{"formula": "Ag4TiS4", "sg": "No. 121", "xc": "PBE0+SOC", "calculated minimum direct energy gap [eV]": 3.392}
{"formula": "Ta3Ga", "sg": "No. 223", "xc": "PET-OMAD-S (machine-learned potential)", "atomic volume [Å³/atom]": 16.8}
{"formula": "YSc2InN4", "sg": "Pmmm", "case": "+0.75% biaxial strain in the (010) plane", "xc": "PET-OMat-S (machine-learned potential)", "strain energy per atom [meV/atom]": 1.514, "average in-plane stress (σxx + σyy)/2 (tensile > 0) [GPa]": 2.482}
{"formula": "Y5Ge2O12", "sg": "No. 12", "xc": "PBEsol", "lowest zone-centre optic mode frequency (negative when imaginary) [cm-1]": 119.4}
{"formula": "Sb2Se2Te", "sg": "No. 160", "case": "-1% uniaxial strain along [0001]", "xc": "LDA", "lowest zone-centre optic mode frequency (negative when imaginary) [cm-1]": 54.38}
{"formula": "SrCa3S4", "sg": "No. 123", "case": "+1.5% uniaxial strain along [110]", "xc": "BEEF-vdW", "remark": "without LO-TO splitting", "highest phonon wavenumber at q = 0 (without LO–TO splitting) [cm-1]": 283}
{"formula": "CsKH2S2", "sg": "No. 6", "case": "+1% biaxial strain in the (100) plane", "xc": "r2SCAN+SOC", "atomic volume [Å³/atom]": 28.0}
{"formula": "Sr2P2O7", "sg": "C2/m", "case": "+3.38% shear strain between [001] and [010]", "xc": "PBEsol", "remark": "without LO-TO splitting", "highest phonon wavenumber at q = 0 (without LO–TO splitting) [cm-1]": 1077}
{"formula": "MgBe3Se4", "sg": "No. 215", "xc": "PBEsol", "bulk modulus B0 [GPa]": 69}
{"formula": "trigonal Cs3Bi2Br9", "case": "+3% biaxial strain in the (0001) plane, other dimensions held", "xc": "DD-r2SCANH", "calculated minimum direct energy gap [eV]": 4.512, "observed": "Cs3Bi2Br9 (P-3m1): band gap 2.56 eV (undoped)"}
{"formula": "Mn2SnNi9", "sg": "No. 164", "xc": "HSE06", "near-Fermi-level density of states (DOS, window half-width ≈ 0.4 eV) [states/eV per atom]": 0.261, "near-EF spin polarization [%]": -16.37, "maximum site-projected spin moment [μ_B]": 4.001}
{"formula": "InGa5Bi6", "sg": "P3m1", "case": "-3% biaxial strain in the (0001) plane", "xc": "PET-OMAD-S (machine-learned potential)", "atomic volume [Å³/atom]": 31.4}